Within r²SCAN, a Zr substitutional on Al paired with a Ti substitutional on Al in 2H-AlN (in its lowest form at each charge) (remark: the spin is unsure; not checked against measurements) is found to have a relaxation volume for q = -1, E_F at the VBM of 14.3 Å^3, a V_rel (q = -1, E_F = CBM) of 7.5 Å^3, a sensitivity of the defect formation energy to biaxial tensile strain in the (001) plane, charge state -1, electron chemical potential at the VBM of -547 meV/%, a dE_f/dε for uniaxial stress ∥ [100] (ε > 0 in tension, q = -1, E_F = E_VBM, min. over orientations) of -216 meV/% and a formation energy change per unit tensile strain under [100] uniaxial stress, highest value over orientations, q = -1, E_F at the valence band maximum of -185 meV/%.
Within r²SCAN, Si on Ga's site next to Te on P's site in zinc-blende GaP in F-43m (in its lowest form at each charge) (remark: the pair may not be bound; not checked against measurements) is found to have a relaxation volume for q = +2, E_F at the VBM of 15.6 Å^3, a V_rel (q = +2, E_F = CBM) of 9.5 Å^3, a sensitivity of the defect formation energy to biaxial tensile strain in the (001) plane, charge state +2, electron chemical potential at the VBM of -98 meV/%, a dE_f/dε for uniaxial stress ∥ [110] (ε > 0 in tension, q = +2, E_F = E_VBM, min. over orientations) of -52 meV/% and a formation energy change per unit tensile strain under [110] uniaxial stress, highest value over orientations, q = +2, E_F at the valence band maximum of -45 meV/%.
An Os substitutional on Al in corundum (Al2O3) (in its lowest form at each charge) was studied in HSE06 (remark: not checked against measurements), where its relaxation volume in charge state 0 equals 7.5 Å^3.
Within HSE06, Be on Ga's site next to a vacancy of As in zinc-blende GaAs in F-43m (in its lowest form at each charge) is found to have a relaxation volume for q = +2, E_F at the VBM of 11.2 Å^3, a V_rel (q = +2, E_F = CBM) of 48.7 Å^3, a sensitivity of the defect formation energy to biaxial tensile strain in the (001) plane, charge state +2, electron chemical potential at the VBM of -58 meV/%, a dE_f/dε for uniaxial stress ∥ [110] (ε > 0 in tension, q = +2, E_F = E_VBM, min. over orientations) of -33 meV/% and a formation energy change per unit tensile strain under [110] uniaxial stress, highest value over orientations, q = +2, E_F at the valence band maximum of -24 meV/%.